Simulation summary

beta-Si3N4, cerium on the silicon site, site fraction 1/12
functional: PBE+D3
remark: doubtful: it includes the strain energy of another functional's geometry
substitution energy: 3.0 eV

t-ZrO2, phosphorus on the oxygen site, site fraction 1/16
functional: DFT (PBE)
remark: doubtful: it includes the strain energy of another functional's geometry
substitution energy: 8.2 eV

Pd6GeSi2 (space group P31m), gold on the palladium site (11-fold site), site fraction 1/18
functional: PET-OMat-S (machine-learned potential)
substitution energy: 0.8 eV

GaP (space group R-3m), Ge substituting for Ga, 1 in 26
functional: r2SCAN+D3(BJ)
remark: doubtful
substitution energy: 1.3 eV

Al4PAs2Sb (space group P-42m), selenium on the phosphorus site, site fraction 1/8
functional: r2SCAN+D4
substitution energy: 0.5 eV

ε-W2C, sulfur on the carbon site (site 2 of 2), site fraction 1/9
functional: DFT (PBEsol)
substitution energy: 2.5 eV

SnSi4C5 (space group P3m1), Sc substituting for Sn, 1 in 4
functional: DFT (PBEsol)
substitution energy: -1.2 eV

HfWO5 (space group Pmma), niobium on the tungsten site, site fraction 1/4
functional: DFT (PBE)
remark: doubtful: it includes the strain energy of another functional's geometry
substitution energy: -0.5 eV

ordered Zn0.25Cd0.75O (space group P-43m), aluminum on the zinc site, site fraction 1/4
functional: MACE-MPA-0 (machine-learned potential)
substitution energy: -4.1 eV

Si2CGe (space group P-4m2), P substituting for Ge, 1 in 8
functional: PET-OMat-S (machine-learned potential)
substitution energy: -0.6 eV

rock-salt PbTe, antimony on the tellurium site, site fraction 1/16
functional: DFT (PBE)
remark: doubtful
substitution energy: 1.2 eV

orthorhombic Ca2Si (space group Pnma), Na substituting for Ca (4-fold site), 1 in 16
functional: revPBE
remark: doubtful: it includes the strain energy of another functional's geometry
substitution energy: 1.1 eV

CdAs2 (space group I4122), gallium on the cadmium site, site fraction 1/8
functional: MACE-MPA-0 (machine-learned potential)
substitution energy: 0.2 eV

Ge2SSe3 (space group C2), Br substituting for Se (site 1 of 2), under +2% of biaxial strain in the (100) plane ({001} on the underlying tetragonal axes), 1 in 18
functional: RPBE
remark: doubtful: it includes the strain energy of another functional's geometry
substitution energy: 0.4 eV

Co3Pd (space group Pmm2), silver on the palladium site, site fraction 1/8
functional: DFT-LDA
substitution energy: 1.0 eV

Si3CO8 (space group C2), aluminum on the silicon site (site 2 of 2), site fraction 1/12
functional: MACE-MPA-0 (machine-learned potential)
substitution energy: 0.9 eV